DFT results

compound & space group & theory & result \\
\hline
Sc$_{3}$YO$_{6}$ & Ia$\bar{3}$, No. 206 & DFT (r2SCAN) & Sc–O nearest-neighbor distance 2.08 Å; Y–O nearest-neighbor distance 2.24 Å \\
UHf$_2$S$_6$ & C2/m & r2SCAN+rVV10 & Hf–S nearest-neighbor distance 2.53 Å; U–S nearest-neighbor distance 2.67 Å \\
NiAgF$_{5}$ & C2/c, No. 15 & r2SCAN+U & Ni–F nearest-neighbor distance 1.93 Å; Ag–F nearest-neighbor distance 1.94 Å \\
TiVO4 & C2/m & r2SCAN+U & V–O nearest-neighbor distance 1.67 Å; Ti–O nearest-neighbor distance 1.85 Å \\
GaInCuAgSe$_{4}$ & I$\bar{4}$, No. 82 & r2SCAN+rVV10 & Cu–Se nearest-neighbor distance 2.41 Å; Ga–Se nearest-neighbor distance 2.42 Å; In–Se nearest-neighbor distance 2.61 Å; Ag–Se nearest-neighbor distance 2.62 Å \\
W$_{3}$V$_{5}$O$_{20}$ & P1, No. 1 & r2SCAN+U & V–O nearest-neighbor distance 1.59 Å; W–O nearest-neighbor distance 1.75 Å \\
PtAg$_{2}$Br$_{8}$ & C2/m, No. 12 & r2SCAN+rVV10 & distance between nearest bromine atoms 2.43 Å; Pt–Br nearest-neighbor distance 2.48 Å; Ag–Br nearest-neighbor distance 2.59 Å \\
NiCrSe4 & P2/m & r2SCAN+rVV10 & Ni–Se nearest-neighbor distance 2.37 Å; Cr–Se nearest-neighbor distance 2.47 Å \\
Mg6CrVO8 & P4/mmm & DFT (r2SCAN) & Cr–O nearest-neighbor distance 2.11 Å; Mg–O nearest-neighbor distance 2.11 Å; V–O nearest-neighbor distance 2.12 Å \\
VSrI$_{4}$ & C2/m, No. 12 & r2SCAN+U+rVV10 & V–I nearest-neighbor distance 2.91 Å; Sr–I nearest-neighbor distance 3.23 Å \\
BeP$_{2}$ & C2/c, No. 15 & DFT (r2SCAN) & Be–P nearest-neighbor distance 2.12 Å \\
PdBa$_{2}$P$_{3}$ & P2$_{1}$/c, No. 14 & r2SCAN+rVV10 & distance between nearest phosphorus atoms 2.16 Å; Pd–P nearest-neighbor distance 2.36 Å; Ba–P nearest-neighbor distance 3.29 Å \\